Calculated properties

Compound; Space group; Case; Functional; Remark; WF [eV]
ZrPtS2Te2; Pm; sheet, 2 layers; rev-vdW-DF2; doubtful; 4.57
(001) monoclinic Ga₂PAs surface; C2/m, no. 12; 20.0 Å film; PBEsol; -; 4.52